{"formula": "clean GaN(11-20) surface", "case": "reaction Si (adatom) + Ga (top layer) → Si (top layer) + Ga (adatom) (incorporation of an adatom), 1.14 nm² cell", "xc": "r2SCAN+rVV10", "bond length averaged over the Si adatom's bonds to the host lattice [Å]": 2.33, "⟨r⟩ of the Si–host bonds with Si embedded in the topmost layer [Å]": 1.68}